Calculated properties

Calculations on half-Heusler NiScSb with DFT-LDA yield a G$_{Hill}$ of 75.78 GPa, a VRH-averaged elastic modulus E of 189.1 GPa, a C$_{11}$ of 234.7 GPa, a C$_{12}$ of 70.28 GPa and a C$_{44}$ of 71.77 GPa. Calculations on a nanosheet of ZrSe$_{2}$ with r2SCAN meta-GGA yield an electron affinity χ of 5.12 eV.